RbAuSe (Cmcm) was studied in r2SCAN meta-GGA, where its electronic permittivity by r2SCAN equals 4.58. Within r2SCAN meta-GGA, MgZnSi2Sb4 (I-4) is found to have an electronic permittivity by r2SCAN of 12.88. CaSiAsP (I212121) was studied in r2SCAN meta-GGA, where its electronic permittivity by r2SCAN equals 9.01. Within r2SCAN meta-GGA, wolframite-type ScTaO4 (P2/c) is found to have an electronic permittivity by r2SCAN of 4.66. Within r2SCAN meta-GGA, Hg2Nb2O7 (Fd-3m) is found to have an electronic permittivity by r2SCAN of 6.91. Within r2SCAN meta-GGA, BiTaO4 (Pbcn) is found to have an electronic permittivity by r2SCAN of 5.37. Within r2SCAN meta-GGA, Cs2ZrGe3O9 (P63/m) is found to have an electronic permittivity by r2SCAN of 3.12. Within r2SCAN meta-GGA, Ba4Nb2WO12 (R3m) is found to have an electronic permittivity by r2SCAN of 4.60. Within r2SCAN meta-GGA, Zn4SeS3 (P-43m) is found to have an electronic permittivity by r2SCAN of 5.66. Within r2SCAN meta-GGA, alpha-P4S3 is found to have an electronic permittivity by r2SCAN of 4.64. Mg16TiSn7Ge8P32 (I-4) was studied in r2SCAN meta-GGA, where its electronic permittivity by r2SCAN equals 8.43. ilmenite-type ZnSnO3 (R-3) was studied in r2SCAN meta-GGA, where its electronic permittivity by r2SCAN equals 4.24. Ag3BiSe3 (R3c) was studied in r2SCAN meta-GGA, where its electronic permittivity by r2SCAN equals 11.03. Within r2SCAN meta-GGA, Mg3Nb2O8 (C2/m) is found to have an electronic permittivity by r2SCAN of 3.46. Cu2GaAlSe2S2 (C2) was studied in r2SCAN meta-GGA, where its electronic permittivity by r2SCAN equals 7.33. KNaSe (Pnma) was studied in r2SCAN meta-GGA, where its electronic permittivity by r2SCAN equals 3.63. Within r2SCAN meta-GGA, MgSi16O32 (P2/m) is found to have an electronic permittivity by r2SCAN of 2.23. Cu2ZnSiTe3S (Cm) was studied in r2SCAN meta-GGA, where its electronic permittivity by r2SCAN equals 9.67. Ag2InAlO4 (P-3m1) was studied in r2SCAN meta-GGA, where its electronic permittivity by r2SCAN equals 5.22. Within r2SCAN meta-GGA, ZnSbO3 (R3) is found to have an electronic permittivity by r2SCAN of 5.29. Within r2SCAN meta-GGA, Rb2InGe4As7 (Cm) is found to have an electronic permittivity by r2SCAN of 8.73. Within r2SCAN meta-GGA, Bi4Sb2S9 (C2/c) is found to have an electronic permittivity by r2SCAN of 10.02. Within r2SCAN meta-GGA, PbSb2O6-type SrSb2O6 is found to have an electronic permittivity by r2SCAN of 3.21. Within r2SCAN meta-GGA, CdSiAsP (I212121) is found to have an electronic permittivity by r2SCAN of 10.41.